compound, symmetry, case, method, result
RuCo3GeSi3, R3, +0.8% uniaxial strain along [11-20], PET-OMat-S (machine-learned potential), elastic strain energy 0.554 meV atom⁻¹; uniaxial stress (tension positive) 1.855 GPa
ordered CaS0.5Se0.5, P-6m2, -, PBEsol, calculated bandgap energy 2.45 eV
ordered In0.5Ga0.5O, P4mm, -, PBE+D3(BJ), density 5.891 g/cm^3; mean nearest-neighbour distance 2.055 Å; lattice parameter a 3.704 Å
ordered ZnS0.2Te0.8, R3m, -, PET-OMat-S (machine-learned potential), G_VRH 21.40 GPa; Hill-averaged Young's modulus 55.34 GPa; elastic modulus C11 76.93 GPa; elastic modulus C12 31.26 GPa; elastic modulus C13 23.81 GPa; elastic modulus C33 89.57 GPa
FeMnPt2, Pmmm, -, PBEsol, formation energy per atom -0.31 eV atom⁻¹
ordered In0.5Ga0.5N, P3m1, "under uniaxial strain of -3% in the [11-20] direction, other dimensions fixed", SevenNet-l3i5 (machine-learned potential), elastic strain energy 9.238 meV atom⁻¹; uniaxial stress (tension positive) -7.289 GPa
K2PbSnO3, C2, -, PBEsol, calculated bandgap energy 1.18 eV
AlGa2InSe6, Cm, -, PBEsol, mean atomic volume 23.5 A^3/atom